| Crystal | Space group | Case | Theory | Remark | Largest spin moment on one atom [μB] |
|---|---|---|---|---|---|
| trigonal TlCrVI6 | P312 | (11-20) slab, film 14.2 angstroms in thickness | HISS | - | 3.750 |
| tetragonal DyCuOSe | P4/nmm | - | DFT-r2SCAN | not the ground state | 4.787 |
| trigonal BaFeTeO6 | P312 | (11-20) slab, film 7.6 angstroms in thickness | DFT-PBEsol | - | 3.786 |
| cubic TiIrCoSi | F-43m | (110) slab, film 8.3 angstroms in thickness | DFT-HSE06 | not the ground state | 1.758 |
| triclinic Rb12Zn6PTe11 | P1 | - | DFT (LDA) | - | 0.757 |
| TiV2Se6 | C2/m | sheet, 2 layers | HISS | doubtful: the cells may be in different spin or electronic states, so their differences needn't come from the stated change | 1.827 |
| La2CoRhO6 | R-3 | - | r2SCAN+rVV10 | - | 2.804 |
| tetragonal UNCl | P4/nmm | - | DFT-r2SCAN | - | 1.993 |
| monoclinic KRuO3 | P2_1/c | - | BEEF-vdW | - | 0.622 |
| cubic NbSi26C27 | F-43m | - | DFT (LDA) | doubtful | 0.000 |
| CuSiO3 | Pmma | - | mBJ | not the ground state | 0.792 |
| hexagonal Gd2O3 | P-3m1 | (0001) surface, 5.8 Å film | DFT-r2SCAN | - | 6.752 |
| orthorhombic YCuMnTe3 | Cmcm | freestanding sheet, 1 layer thick | DFT-HSE06 | - | 4.505 |
| triclinic BaCrP2O7 | P-1 | Ga substitutional on Cr (Ga(Cr)), site fraction 1/4 | DFT-r2SCAN | - | 3.318 |
| rhombohedral Mg2InCr3S8 | R-3m | - | SCAN+rVV10 | not the ground state | 2.981 |
| orthorhombic AgCrTiS4 | I2_12_12_1 | - | DFT-r2SCAN | - | 2.891 |